DFT results

With r2SCAN+D3(BJ), we obtain for a two-dimensional (2D) nanosheet of ordered BiSbS1.5Te1.5 [P2/m, #10] (2 ML) a cleavage energy of 0.30 J/m^2.

Calculations on tellurium(IV) oxide (TeO2) [C2/c, #15] with M08-SO yield a theoretical largest energy gap near the Fermi level of 6.591 eV and a theoretical energy of the lowest unoccupied state relative to the highest occupied state of 6.591 eV. When TeO2 (amorphous) is measured, the optical gap is 3.44 eV.

With rVV10, we obtain for a sheet of Hf2SnS5Se [Cm] (2 layers) a cleavage energy of 0.36 J/m^2.

With r²SCAN, we obtain for a neutral Ir vacancy (site 1 of 3) in La2Ir5B4 [Fmmm] (33-atom cell) a mean outward relaxation of the nearest neighbours around the defect of -0.023 Å and a maximum change in position of a host atom of 0.049 Å.